Computed values

## Rb2LiCrI6(10-10) slab (P-3m1, #164), 20.5 Å film
r²SCAN results
ionization potential (IP): 5.5 eV

## Sr3Ca3As4P2 (P-62m, #189), neutral P monovacancy (V_P), 36-atom cell
DSH results
net μ_spin per cell: 1 μB
largest local spin magnetic moment μ_spin: 0.040 μB

## MnPd4Zn3 (Pmmm)
r²SCAN+rVV10 results
cell volume per atom: 14 Å³ per atom

## Lu5ScIrO12 (P1, #1)
GGA-PBEsol results
compression modulus: 161 GPa

## MgGa3 (Pm-3m, #221)
WC results
D(E) averaged from about 0.2 eV below to about 0.2 eV above EF: 0.352 states/eV per atom
avg. Fermi velocity vF: 12.47 10⁵ m/s

## Sc2Pt9Zn (P4/mmm), neutral H interstitial, 24-atom cell, from the pure elements
GGA-PBEsol results
E_form: 0.2 eV

## Mg2Au3Bi(101) slab (P4/mmm, #123), 12.7 Å film
r²SCAN results
D(E) averaged from about 0.2 eV below to about 0.2 eV above EF: 0.407 states/eV per atom

## InSe3 (P1, #1)
r²SCAN+D3(BJ) results
a: 4.089 Å
cell length b: 6.971 Å
unit cell dimension c: 8.969 Å

## HgIn4P4S (R3m, #160), Cd on the In site (Cd_In) (site 2 of 4), 1 in 16
r²SCAN results
computed max. energy gap near EF: 0.638 eV
computed highest occupied to lowest unoccupied eigenvalue gap: 0.000 eV

## Sc4Ir7Ge6 (Im-3m, #229), Ti on the Sc site (Ti_Sc), 1 in 8
GGA-PBEsol results
substitution energy E_sub: 1.1 eV

## La3IrNi2Sn3 (P31m, #157), neutral Sn monovacancy (V_Sn), 27-atom cell, from the pure elements
HSE results
remark: doubtful: it includes the strain energy of another functional's geometry
E_form: 2.9 eV

## Mo3Al8 (C2/m), V substituting for Mo (11-fold site), 1 in 9
GGA-PBEsol results
D(E) averaged from about 0.4 eV below to about 0.4 eV above EF: 0.314 states/eV per atom

## Mg4Pt2GaGe, (11-20) slab, about 11 Å thick (on the ordered crystal's own axes), with Ag for the outermost Mg
GGA-PBEsol results
average distance from each atom to its closest neighbor: 2.589 Å
out-of-plane distance between the outermost atoms: 8.877 Å
nearest-neighbour separation between a substitutional atom and the host film: 2.728 Å

## Sb6Se4Te5 (C2/m), sheet, 1 layer
HISS results
computed direct band gap: 1.018 eV

## YInGaN3, (100) film, about 11 Å thick (on the ordered crystal's own axes)
AM05 results
computed energy gap: 1.3 eV

## CaY2Te3 (P-3m1, #164), neutral Te antisite on the Ca site (Te_Ca), 24-atom cell, from the pure elements
r²SCAN results
E_form: 2.7 eV

## AgSnSb (F-43m, #216)
GGA-PBEsol results
a: 6.735 Å
mass per unit volume: 7.574 g/cc
average distance from each atom to its closest neighbor: 2.916 Å
Ag–neighbour distance averaged over the 8 closest atoms: 2.916 Å

## Cs2SnHg2Te4 (C2/m, #12)
r²SCAN results
formation energy: -0.6 eV/atom

## ScIr2Co (C2/m, #12)
r²SCAN results
D(E) averaged from about 0.4 eV below to about 0.4 eV above EF: 0.918 states/eV per atom
spin polarisation of the electronic states near the Fermi level: -10.09 %
Voigt–Reuss–Hill shear modulus: 79.83 GPa
Hill-averaged Young's modulus: 210.9 GPa
largest local spin magnetic moment μ_spin: 2.048 μB
νH: 0.321

## PaP2 (P4/nmm, #129)
GGA-PBEsol results
D(E) averaged from about 0.4 eV below to about 0.4 eV above EF: 0.667 states/eV per atom

## SrCa3Au2P2 (Cm, #8)
HSE results
compression modulus: 35 GPa

## Ti3Nb3Co7 (R3m, #160)
r²SCAN+rVV10 results
remark: doubtful
D(E) averaged from about 0.4 eV below to about 0.4 eV above EF: 1.051 states/eV per atom
spin polarisation of the electronic states near the Fermi level: -17.60 %
largest local spin magnetic moment μ_spin: 1.783 μB

## beta-CsBiS2
r²SCAN results
a: 7.965 Å
cell length b: 9.609 Å
unit cell dimension c: 7.413 Å

## IrCo, (010) film, about 8 Å thick ({0001} on the underlying hexagonal axes), with Ru for the outermost Co
GGA-PBEsol results
remark: doubtful
net spin moment: 0.2 Bohr magnetons per atom